Task: estimate the PBEsol ΔSCF on r²SCAN+rVV10 geometries result for a surface Ru atom (bonded to 6 Al and 4 Ru, and to 2 C of the adsorbate; 0.2 Å above the adsorbate-free surface's top heavy atom; one of 2 alike) beside intact adsorbed CpH on bare (110) face of RuAl (θ = 1.00 nm⁻²) (remark: its lab check passed, but had no case like this).
Answer: Ru 3d5/2 BE shift from the substrate signal 0.27 eV